First-principles data

InGaZnO4 (amorphous, quench rate = 3 K/ps), Ga atom (with a share of the trapped electrons; neighbours O at 1.91, 1.93 and 1.97 Å; nearest metal Zn at 2.42 Å; 3.77 Å from the defect) at interstitial H (charge -1; as a hydroxyl; nearest metals Zn at 2.5 Å, In at 2.6 Å, In at 2.7 Å, In at 2.7 Å and In at 2.7 Å) by LAK on r2SCAN geometries (remark: such values missed their lab check; a learned potential made the glass; metals trap two of the electrons, and in HSE06 such forms are almost never as stable as charge +1; includes a lasting rearrangement of the glass) -> quadrupole coupling C_Q of ⁷¹Ga -25.3 MHz, field-gradient asymmetry η 0.62
amorphous ternary oxide containing indium and gallium in a mole ratio of 1 to 1, Ga atom (bonded to 5 O; 3.38 Å from the defect) at interstitial H (charge -1; as H on metal; nearest metals Ga at 1.5 Å, In at 2.3 Å, Ga at 3.2 Å, In at 3.3 Å and Ga at 3.3 Å) by r2SCAN meta-GGA (remark: such values missed their lab check; a learned potential made the glass; usually not the lowest form at this charge; the sign means little, as η is near 1) -> quadrupole coupling C_Q of ⁷¹Ga -14.9 MHz, field-gradient asymmetry η 0.90
amorphous indium gallium zinc oxide with an atomic ratio of In:Ga:Zn = 2:3:1, Ga atom (bonded to 5 O at 1.83 to 1.99 Å), no defects, quench #5 by r2SCAN meta-GGA (remark: such values missed their lab check; a learned potential made the glass) -> quadrupole coupling C_Q of ⁷¹Ga 23.4 MHz, field-gradient asymmetry η 0.32
amorphous ternary oxide containing indium and gallium in a mole ratio of 1 to 5, Ga atom (bonded to 4 O; 1.79 Å from the defect) at an O vacancy (charge +2; the missing O was bonded to 3 Ga; nearest metals Ga at 1.8 Å, Ga at 2.3 Å, Ga at 2.4 Å, Ga at 2.5 Å and In at 3.5 Å) by HSE06 on r2SCAN geometries (remark: such values missed their lab check; a learned potential made the glass) -> quadrupole coupling C_Q of ⁷¹Ga 8.4 MHz
Ga2O3 (amorphous), Ga atom (bonded to 4 O; 3.68 Å from the defect) at interstitial H (charge -1; as H on metal; nearest metals Ga at 1.6 Å, Ga at 1.8 Å, Ga at 2.8 Å, Ga at 2.8 Å and Ga at 3.0 Å) by LAK on r2SCAN geometries (remark: such values missed their lab check; a learned potential made the glass; usually not the lowest form at this charge; includes a lasting rearrangement of the glass; the sign means little, as η is near 1) -> quadrupole coupling C_Q of ⁷¹Ga 22.7 MHz
amorphous In-Ga-Zn oxide (In:Ga:Zn = 1:4:1), Ga atom (bonded to 4 O; 3.81 Å from the defect) at an O vacancy (charge +2; the missing O was bonded to 3 Ga; nearest metals Ga at 1.7 Å, Ga at 2.3 Å, Ga at 2.3 Å, Ga at 3.4 Å and Ga at 3.6 Å) by r2SCAN meta-GGA (remark: such values missed their lab check; a learned potential made the glass; the sign means little, as η is near 1) -> quadrupole coupling C_Q of ⁷¹Ga 15.4 MHz, field-gradient asymmetry η 0.96
amorphous Ga-Zn oxide (Ga:Zn = 5:1), Ga atom (with a share of the trapped electrons; neighbours O at 1.92, 1.93 and 1.96 Å; nearest metal Ga at 2.39 Å; 3.39 Å from the defect) at interstitial H (charge -1; as a hydroxyl; nearest metals Ga at 2.5 Å, Ga at 2.5 Å, Ga at 2.5 Å, Zn at 2.6 Å and Ga at 3.2 Å) by LAK on r2SCAN geometries (remark: such values missed their lab check; a learned potential made the glass; metals trap two of the electrons) -> quadrupole coupling C_Q of ⁷¹Ga -32.3 MHz, field-gradient asymmetry η 0.16
amorphous Ga-Zn oxide (Ga:Zn = 2:1), Ga atom (bonded to 5 O; 3.46 Å from the defect) at interstitial H (charge -1; as H on metal; nearest metals Zn at 1.6 Å, Ga at 1.9 Å, Ga at 2.9 Å, Ga at 2.9 Å and Ga at 3.0 Å) by r2SCAN meta-GGA (remark: such values missed their lab check; a learned potential made the glass; usually not the lowest form at this charge; the sign means little, as η is near 1) -> quadrupole coupling C_Q of ⁷¹Ga -9.7 MHz, field-gradient asymmetry η 0.95
amorphous indium gallium zinc oxide with an atomic ratio of In:Ga:Zn = 3:2:1, Ga atom (bonded to 4 O; 2.84 Å from the defect) at an O vacancy holding two H (charge 0; as two H on metals; the missing O was bonded to 1 In, 1 Ga and 1 Zn; nearest metals Ga at 1.8 Å, Zn at 1.9 Å, In at 2.2 Å, Ga at 3.2 Å and Ga at 3.5 Å) by HSE06 on r2SCAN geometries (remark: such values missed their lab check; a learned potential made the glass) -> quadrupole coupling C_Q of ⁷¹Ga 21.1 MHz
amorphous indium gallium zinc oxide with an atomic ratio of In:Ga:Zn = 1:2:1, Ga atom (bonded to 4 O; to 5 O without the defect; 2.38 Å from the defect) at interstitial H (charge +1; as a hydroxyl; nearest metals Ga at 2.3 Å, Ga at 2.4 Å, In at 2.8 Å, Ga at 2.9 Å and In at 3.0 Å) by HSE06 on r2SCAN geometries (remark: such values missed their lab check; a learned potential made the glass; includes a lasting rearrangement of the glass) -> quadrupole coupling C_Q of ⁷¹Ga 10.0 MHz
amorphous ternary oxide containing indium and gallium in a mole ratio of 2 to 1, Ga atom (bonded to 5 O at 1.82 to 2.19 Å), no defects, quench #3 by HSE06 on r2SCAN geometries (remark: such values missed their lab check; a learned potential made the glass) -> quadrupole coupling C_Q of ⁷¹Ga -27.7 MHz
amorphous ternary oxide containing indium and gallium in a mole ratio of 1 to 2, Ga atom (bonded to 4 O at 1.84 to 1.90 Å), no defects, quench #7 by HSE06 on r2SCAN geometries (remark: such values missed their lab check; a learned potential made the glass) -> quadrupole coupling C_Q of ⁷¹Ga -16.1 MHz